Computed values

When the band of the antisymmetric C-H stretch of CH3 bonded to Si (2 modes per cell) at the reacting site after the step SiH3CH3(g) → SiH2CH3* + H* (at neighbouring atoms of two dimers in one row (bare Si and bare Ge)) on clean Si(001)-(2×1) surface (lateral cell size 2.4 nm²) is calculated with r2SCAN+rVV10 (remark: the product may have lower forms), the average length of the bonds undergoing the stretching vibration is 1.094 Å and the Cartesian interatomic force constant along the bond is 30.2 eV/Å².

When the band of the symmetric Si-Cl stretch of Cl bonded to Si (mixed with the motion of the slab's own bonds; skeletal bend at Si bonded to three Cl and O; one mode per cell) at the reacting site before the step O-H* + O-SiCl3* → (O)2SiCl2* + HCl (earlier: SiCl4 binds at O-H and loses Cl as HCl) on amorphous SiO₂ surface model (OH coverage = 4.1 nm⁻²) (lateral cell size 1.5 nm²) is calculated with GGA-PBEsol (remark: one small patch, and a learned potential made the glass), the average length of the bonds undergoing the stretching vibration is 2.027 Å.

When the band of the Si-N stretch of NH2 bonded to Si (mixed with the motion of the slab's own bonds; one mode per cell) at the reacting site before the step N-H* + Si(nPr)Cl3 → N-Si(nPr)Cl2* + HCl on NH₂/NH-terminated β-Si₃N₄(0001) (6.0 NH₂ nm⁻², 6.0 NH nm⁻²) (lateral cell size 1.5 nm²) is calculated with r2SCAN+rVV10, the average length of the bonds undergoing the stretching vibration is 1.728 Å, the Cartesian interatomic force constant along the bond is 20.2 eV/Å² and the band composition (share of the assigned motion) is 63 %.

We ran GGA-PBEsol on the band of the O-H stretch of weakly hydrogen-bonded OH bonded to two Al and Hf (2 modes per cell) at the reacting site after the step O-H* + O-HfCl3* → (O)2HfCl2* + HCl (earlier: HfCl4 binds at O-H and loses Cl as HCl) on hydroxylated α-Al2O3(0001), with 15.3 bridging OH per nm² (1.4 nm² cell) (remark: the product may have lower forms) and found that its average length of the bonds undergoing the stretching vibration is 0.983 Å.

When the band of the O-H stretch of hydrogen-bonded OH bonded to two Hf (the 2nd highest in wavenumber of 3 such; one mode per cell) at the reacting site after the step (O)2HfCl2* + H2O → (O)2HfCl(OH)* + HCl (earlier: HfCl4 binds at O-H and loses Cl as HCl, then the grafted group loses Cl as HCl to another O-H) on hydroxylated m-HfO₂(1̄11) surface (OH coverage: 2.3 nm⁻² terminal, 2.3 nm⁻² bridging) (lateral cell size 1.3 nm²) is calculated with r2SCAN+rVV10 (remark: the product may have lower forms), the average length of the bonds undergoing the stretching vibration is 0.995 Å, the Cartesian interatomic force constant along the bond is 34.7 eV/Å² and the hydrogen-bonding distance r(H···O) is 1.75 Å.

We ran r2SCAN+rVV10 on the band of the Ge-O stretch of OH bonded to Ge (2 modes per cell) at the reacting site before the step O-H* + HfCl4 → O-HfCl3* + HCl on Ge(100)-2×1 saturated with one OH and one H per dimer (OH groups aligned on one side of the row) (lateral cell size 1.3 nm²) and found that its average length of the bonds undergoing the stretching vibration is 1.805 Å and its Cartesian interatomic force constant along the bond is 18.8 eV/Å².

When the band of the N-H stretch of hydrogen-bonded NH bonded to three Al (one mode per cell) at the reacting site after the step N-H* + Hf(NEtMe)4 → N-Hf(NEtMe)3* + HNEtMe on NH₂/H-terminated AlN(101̄0) (one NH₂ on each surface Al, one H on each surface N) (lateral cell size 0.9 nm²) is calculated with GGA-PBEsol (remark: the product may have lower forms), the average length of the bonds undergoing the stretching vibration is 1.050 Å.